Simulation summary

[PBE] Co3Cr(111) slab [Pm-3m], treated as non-magnetic: vacuum work function = 5.2 eV
[r²SCAN] Al4Co2Ca3Si7(0001) slab [P-3m1], treated as non-magnetic: vacuum work function = 2.6 eV